Calculated properties

| Crystal | System | Functional | Remark | Result |
|---|---|---|---|---|
| HF-induced splitting of GeH(GeH3)(SiH3)-SiH3 (SiGe model cluster) at its Ge–Si bond under aqueous conditions | 3 further explicit waters, etchant at 1 mol/L, direct path with no adduct | LC-ωPBE-D3(BJ)/SMD//B3LYP-D4 | this method missed its lab check; ωB97M-V's barriers for Ge and SiGe are far above those from measured etch rates | maximum Gibbs energy rise from the reactants or any minimum to a later transition state at 25 °C 185.9 kJ/mol; log10 of the Eyring rate constant per bond (s⁻¹) at 25 °C and 1 M etchant -19.8 |
| CHCHCHC on CsCl-structured RuSi(110), mixed Ru/Si termination | - | rev-vdW-DF2 | this method missed its lab check | ΔE_form (ref. CH4(g) and H2(g)) 5.06 eV |
| gaseous InCl2(OSiMe3) | name: dichloro(trimethylsiloxo)indium | ωB97M-V//ωB97X-D3(BJ) | - | energy of the optimised cation relative to the vertically ionised molecule -1.00 eV; energy change of the anion on relaxation from the neutral geometry -1.43 eV |
| ZrO2:Ca (6.25 cat%) in the monoclinic P21/c phase with compensating V_O on 3.12% of sites | clamped to the polar phase's (001) plane at -2% biaxial strain, in its own lowest orientation, one quasi-random Zr30Ca2O62 cell | r2SCAN+rVV10 | the monoclinic phase is strongly distorted | mean Born dynamical charge of Ca 2.51 e; mean Born dynamical charge of Zr 5.25 e; mean Born dynamical charge of O -2.62 e |